formula & symmetry & system & functional & remark & result \\
\hline
face-centered cubic Al & - & substitutional S impurity & PBEsol & this method missed its lab check & lowest principal elastic dipole moment (positive sign: defect expands the lattice) 1.2 eV; intermediate principal elastic dipole component (sign convention: positive = expansive) 2.7 eV; P_1 (elastic dipole principal values ordered P_1 ≥ P_2 ≥ P_3, positive for dilatation of the crystal) 2.7 eV \\
Nb & Im-3m & Au–vacancy pair (Au_Nb–V_Nb), in the lowest-energy configuration along its migration path & PBEsol & this method missed its lab check & lowest principal elastic dipole moment (positive sign: defect expands the lattice) -11.1 eV; intermediate principal elastic dipole component (sign convention: positive = expansive) -11.1 eV; P_1 (elastic dipole principal values ordered P_1 ≥ P_2 ≥ P_3, positive for dilatation of the crystal) -8.6 eV \\
α-quartz SiO2 & P3_221 & Mg–P complex (Mg_Si–P_Si), energetically preferred configuration in each charge state & HSE06 & the supercell may bias an open shell's anisotropy; not checked against measurements & P_min (q = 0), lowest principal value of the elastic dipole tensor P_ij (P > 0 for expansion) -1.1 eV; second-largest principal component of the elastic dipole tensor for charge state 0 (positive if the defect expands the lattice) 0.0 eV; largest principal value of the elastic dipole tensor in charge state 0 (positive for lattice expansion) 6.4 eV \\
monoclinic ZrO2 & P21/c & Sr on Zr's site next to Ti on Zr's site, in its lowest form at each charge & DD-r2SCAN & the pair may not be bound; the supercell may bias an open shell's anisotropy; not checked against measurements & minimum principal component of the elastic dipole tensor, charge state -3, Fermi level at the valence band maximum (positive for expansion) 11.0 eV; intermediate principal value of the elastic dipole tensor (positive = expansive) for charge state -3, Fermi level at the VBM 12.9 eV; largest principal value of the elastic dipole tensor in charge state -3 with the Fermi level at the VBM (positive for lattice expansion) 31.0 eV \\
Si-I & - & Au–Li complex (Au_Si–Li_i), energetically preferred configuration in each charge state & HSE06 & the spin is unsure & minimum principal component of the elastic dipole tensor, charge state +1, Fermi level at the valence band maximum (positive for expansion) 5.8 eV; intermediate principal value of the elastic dipole tensor (positive = expansive) for charge state +1, Fermi level at the VBM 5.8 eV; largest principal value of the elastic dipole tensor in charge state +1 with the Fermi level at the VBM (positive for lattice expansion) 6.4 eV \\
rhombohedral LaAlO3 & - & N–N complex (N_O–N_O), energetically preferred configuration in each charge state & HSE06 & rough, as the host's stress is far from linear; the supercell may bias an open shell's anisotropy; not checked against measurements & minimum principal component of the elastic dipole tensor, charge state +2, Fermi level at the valence band maximum (positive for expansion) 4.4 eV; intermediate principal value of the elastic dipole tensor (positive = expansive) for charge state +2, Fermi level at the VBM 14.8 eV; largest principal value of the elastic dipole tensor in charge state +2 with the Fermi level at the VBM (positive for lattice expansion) 18.6 eV \\
hafnium zirconium oxide HfZrO4 & Pc & Al–Ti complex (Al_Hf–Ti_Hf), ordered alloy, ground-state structure in each charge state & DD-r2SCAN & not checked against measurements & minimum principal component of the elastic dipole tensor, charge state -1, Fermi level at the valence band maximum (positive for expansion) -13.8 eV; intermediate principal value of the elastic dipole tensor (positive = expansive) for charge state -1, Fermi level at the VBM -10.2 eV; largest principal value of the elastic dipole tensor in charge state -1 with the Fermi level at the VBM (positive for lattice expansion) 2.2 eV \\
diamond-cubic Ge & Fd-3m & vacancy of Ge next to a vacancy of Ge, in its lowest form at each charge & r2SCAN & the spin is unsure & P_min (q = 0), lowest principal value of the elastic dipole tensor P_ij (P > 0 for expansion) -17.3 eV; second-largest principal component of the elastic dipole tensor for charge state 0 (positive if the defect expands the lattice) -17.3 eV; largest principal value of the elastic dipole tensor in charge state 0 (positive for lattice expansion) -1.4 eV \\